Simulation summary

Crystal & Symmetry & Case & Method & Remark & Result \\
\hline
CaBi₆V₄O₂₀ & P1̄, No. 2 & Pm_Ca & r2SCAN with HSE06 band edges & further charges may be stable; 4f levels left out & (+1/0) defect level above the top of the valence band 3.18 eV; (+1/0) defect level below the bottom of the conduction band 0.80 eV \\
Y₃ScO₆ & R3̄, No. 148 & Cl_O, Wyckoff site 18f, x = 0.03, y = 0.21, z = 0.4 & hybrid DFT (HSE06) & - & (+1/0) defect level above the top of the valence band 5.37 eV; (+1/0) defect level below the bottom of the conduction band 0.82 eV; (0/−1) defect level above the top of the valence band 5.71 eV; (0/−1) defect level below the bottom of the conduction band 0.48 eV \\